Computed values

## Ca3Pd2Ag intermetallic (P4/mmm)
DFT (r2SCAN) results
⟨V_Bader⟩(Ca): 14.0 Å³
⟨V_Bader⟩(Pd): 30.7 Å³
⟨V_Bader⟩(Ag): 32.5 Å³

## AgPd6Se8 (R-3)
DFT (r2SCAN) results
⟨V_Bader⟩(Ag): 21.6 Å³
⟨V_Bader⟩(Pd): 16.3 Å³
⟨V_Bader⟩(Se): 24.3 Å³

## RbAuUSe3 (Cmcm)
r2SCAN+rVV10 results
⟨V_Bader⟩(Rb): 27.1 Å³
⟨V_Bader⟩(Au): 23.7 Å³
⟨V_Bader⟩(U): 20.4 Å³
⟨V_Bader⟩(Se): 32.3 Å³

## BrI2Li6N (I4/m)
DFT (r2SCAN) results
⟨V_Bader⟩(Li): 4.0 Å³
⟨V_Bader⟩(N): 29.3 Å³
⟨V_Bader⟩(I): 52.0 Å³
⟨V_Bader⟩(Br): 40.5 Å³

## CaHPO4·2H2O (Cc)
r2SCAN+rVV10 results
⟨V_Bader⟩(Ca): 11.5 Å³
⟨V_Bader⟩(H): 1.7 Å³
⟨V_Bader⟩(P): 2.8 Å³
⟨V_Bader⟩(O): 16.0 Å³

## Zr4AuGaN2 (zirconium gold gallium nitride) (P-6m2)
DFT (r2SCAN) results
⟨V_Bader⟩(Zr): 13.8 Å³
⟨V_Bader⟩(Au): 26.3 Å³
⟨V_Bader⟩(Ga): 23.9 Å³
⟨V_Bader⟩(N): 12.6 Å³

## C11H16Cl3N3OV (P21)
r2SCAN+rVV10 results
⟨V_Bader⟩(N): 16.2 Å³
⟨V_Bader⟩(H): 5.5 Å³
⟨V_Bader⟩(V): 8.2 Å³
⟨V_Bader⟩(C): 10.4 Å³
⟨V_Bader⟩(O): 17.5 Å³
⟨V_Bader⟩(Cl): 30.7 Å³

## MnPd14Zn (Amm2)
DFT (r2SCAN) results
⟨V_Bader⟩(Mn): 10.8 Å³
⟨V_Bader⟩(Pd): 15.4 Å³
⟨V_Bader⟩(Zn): 11.5 Å³